Simulation summary

Q: What does HSE06 give for Sn2Ge3 (Imm2)?
A: The formation energy from the elements is 0.06 eV atom⁻¹.

Q: What does PBEsol give for CsNaPH (P3m1)?
A: The softest optical mode frequency at q = 0 (negative if unstable) is 84.17 1/cm, the direction-averaged optical dielectric constant is 4.915 and the n_avg (long-wavelength limit, mean over directions) is 2.217.

Q: What does PBEsol give for Ag2CdGeCl6 (R3)?
A: The elastic stiffness constant C13 is 41.82 GPa, the elastic stiffness constant C33 is 53.86 GPa, the elastic stiffness constant C44 is 9.97 GPa, the Poisson's ratio (Voigt–Reuss–Hill average) is 0.411, the isotropic aggregate VP is 3.734 km/s and the polycrystalline transverse sound velocity is 1.453 km/s.

Q: What does HISS give for herzenbergite (SnS) (+1.5% biaxial strain in the (001) plane)?
A: The softest optical mode frequency at q = 0 (negative if unstable) is 38.34 1/cm.